Calculated properties

The band of the scissor of SiH2 bonded to Si (mixed with the scissor of SiH2 bonded to two Si; one mode per cell) at the reacting site after the step Si2H6(g) → Si2H5* + H* (at the two atoms of one dimer (bare Si and bare Si)) on bare Si(001)-2×1 (computational cell 2.4 nm² in area) was studied in r2SCAN+rVV10 (remark: the product may have lower forms), where its vibrational frequency in the harmonic approximation equals 896 1/cm and its harmonic vibrational frequency upon H-to-D isotopic substitution equals 647 1/cm.